formula  symmetry  functional  result
KMg(NH)(NH2)  No. 62  r2SCAN shifted to the HSE06 gap  direct absorption edge (α = 1 μm⁻¹) 3.27 eV; theoretical blueshift of the absorption onset from the bandgap 0.16 eV; direct absorption edge (α = 10 μm⁻¹) 4.94 eV; coefficient of direct absorption for 589 nm light 0.00 per μm; ideal PCE at 0.5 μm absorber thickness (direct transitions only) 2.2 %
Nb3Mn8Al  No. 8  DFT (r2SCAN)  mean atoms-in-molecules (AIM) basin volume for Nb 16.1 Å3; mean atoms-in-molecules (AIM) basin volume for Mn 13.8 Å3; mean atoms-in-molecules (AIM) basin volume for Al 12.5 Å3
Ca2NiRh3  No. 166  DFT (r2SCAN)  modulus of rigidity (G) 55.1 GPa; Young's modulus of elasticity 145 GPa; Poisson's ratio 0.31; crystal density 7.33 g cm⁻³; K 129 GPa; universal anisotropy index (5G_V/GR + KV/KR − 6) 0.19
NbMn2  No. 227  DFT (r2SCAN)  partial DOS of Nb 4d states at EF per eV and Nb atom 1.30; partial DOS of Mn 3d states at EF per eV and Mn atom 0.85